r2SCAN run on cobaltite (CoAsS), (100) slab, terminated by AsS over 2 Co finished: theoretical surface bandgap Eg = 0.33 eV
r²SCAN+rVV10 run on Ba₄Fe₃Se₁₀(010) slab in P2₁/c, terminated by Se over a half layer of Fe, Se, Se, Ba, Ba and Fe finished: theoretical surface bandgap Eg = 0.16 eV